Crystal, System, Method, Remark, Result
3C-SiC (F-43m) with Tl on 6.25% of the C sites (3.0×10²¹ cm⁻³), "periodic array of neutral dopants, at the undoped r2SCAN lattice, no spin-orbit coupling", TASK on r2SCAN geometries, not checked against measurements; the valence band edge is ill-defined, computed centroid of the lowest majority-spin in-gap impurity band above the VBM 1.26 eV; computed onset of the lowest majority-spin impurity band in the gap relative to E_VBM 0.97 eV; computed lowest majority-spin in-gap IB top above the VBM 1.83 eV; occupancy f of the lowest majority-spin impurity band (IB) in the gap 100 %; localization on Tl of the lowest majority-spin impurity band in the gap 30 %; share on Tl's neighbours of the lowest majority-spin impurity band in the gap 26 %
3C-SiC (space group F-43m) doped with 1.5×10²¹ cm⁻³ Zn occupying 3.12% of the C sites, "periodic array of neutral dopants, at the undoped r2SCAN lattice, no spin-orbit coupling", TASK on r2SCAN geometries, not checked against measurements; the valence band edge is ill-defined, computed centroid of the lowest majority-spin in-gap impurity band above the VBM 1.05 eV; computed onset of the lowest majority-spin impurity band in the gap relative to E_VBM 0.89 eV; computed lowest majority-spin in-gap IB top above the VBM 1.54 eV; occupancy f of the lowest majority-spin impurity band (IB) in the gap 100 %; localization on Zn of the lowest majority-spin impurity band in the gap 29 %; share on Zn's neighbours of the lowest majority-spin impurity band in the gap 29 %
heavily doped AlSb (F-43m) with 1.56% substitution of Sb by O ([O] = 2.7×10²⁰ cm⁻³), "periodic array of neutral dopants, at the undoped r2SCAN+rVV10 lattice, site symmetry 3m, no spin-orbit coupling", r2SCAN, not checked against measurements, computed centroid of the lowest majority-spin in-gap impurity band above the VBM 0.27 eV; computed onset of the lowest majority-spin impurity band in the gap relative to E_VBM 0.06 eV; computed lowest majority-spin in-gap IB top above the VBM 0.33 eV; occupancy f of the lowest majority-spin impurity band (IB) in the gap 100 %; localization on O of the lowest majority-spin impurity band in the gap 6 %; share on O's neighbours of the lowest majority-spin impurity band in the gap 24 %
"substitutionally V-doped HfS2 (P-3m1, 4.17% of Hf sites, 6.2×10²⁰ cm⁻³)", "bulk layered crystal, periodic array of neutral dopants, at the undoped r2SCAN+rVV10 lattice, no spin-orbit coupling", LAK on r2SCAN+rVV10 geometries, not checked against measurements, computed centroid of the lowest majority-spin in-gap impurity band above the VBM 0.14 eV; computed onset of the lowest majority-spin impurity band in the gap relative to E_VBM 0.08 eV; computed lowest majority-spin in-gap IB top above the VBM 0.20 eV; occupancy f of the lowest majority-spin impurity band (IB) in the gap 50 %; localization on V of the lowest majority-spin impurity band in the gap 71 %; share on V's neighbours of the lowest majority-spin impurity band in the gap 14 %